At the AM05 level, zirconium ruthenium nitride (Zr2RuN) (space group P63/mmc) shows a V/N of 14.7 Å3/atom. According to r²SCAN, niobium tungsten germanide (NbWGe4) (space group P4/mmm) has a density of states within about 0.2 eV of the Fermi energy of 0.283 states/eV per atom, a direction-averaged Drude plasma frequency of 3.942 eV, an in-plane Drude plasma frequency of 4.458 eV, a c-axis Drude plasma frequency of 2.621 eV, a direction-averaged ρλ of 19.94 10⁻¹⁶ Ω m² and a (ρλ)_ab of 15.66 10⁻¹⁶ Ω m². According to PW91, ordered Zr0.25Ti0.75N (space group Pm-3m) has a calculated energy band gap of 0.00 eV. According to PBEsol, Ga1 Ge1 H1 Sr1 (space group P3m1) (+1% biaxial strain parallel to (0001)) has a Voigt–Reuss–Hill shear modulus of 41.25 GPa, a Hill-averaged Young's modulus of 96.44 GPa, an elastic stiffness coefficient c11 of 131.8 GPa, an elastic stiffness coefficient c12 of 27.49 GPa and an elastic stiffness coefficient c13 of 20.98 GPa. At the PBEsol level, lithium beryllium antimonide (LiBeSb) (space group P4/nmm) (remark: doubtful) shows a static relative permittivity of 17.4. At the PBEsol level, CrB-type NbB (+0.5% [010] uniaxial strain) shows a maximum distance from B to its first-shell neighbors of 1.875 Å and a mean transverse strain ε_trans of -0.095 %. At the r²SCAN+rVV10 level, ordered ZnTe0.5Se0.5 (space group P-4m2) shows a ΔE_mix vs. F-43m ZnSe and F-43m ZnTe of 24.26 meV atom⁻¹. According to r²SCAN, Ca1 Ga1 H1 Si1 (space group P3m1) (biaxially strained by +3% in the (0001) plane, cell otherwise fixed) has a strain energy of 18.33 meV atom⁻¹ and a mean in-plane stress (negative in compression) of 5.380 GPa. According to PBEsol, rock-salt PbSe (space group Fm-3m) (+2.25% biaxial strain parallel to (001)) has a strain energy of 11.98 meV atom⁻¹ and a mean in-plane stress (negative in compression) of 2.856 GPa. According to PBEsol, B2 RhAl (space group Pm-3m) has a density of states within about 0.2 eV of the Fermi energy of 0.259 states/eV per atom, an average v_F of 5.251 10⁵ m/s, a direction-averaged Drude plasma frequency of 4.907 eV and a direction-averaged ρλ of 17.04 10⁻¹⁶ Ω m². At the PBEsol level, TiMo5Pt2 intermetallic (space group P-4m2) shows a bulk modulus of 267 GPa. At the LDA level, beryllium mercury telluride (Be3HgTe4) (space group P-43m) shows a calculated energy band gap of 1.01 eV.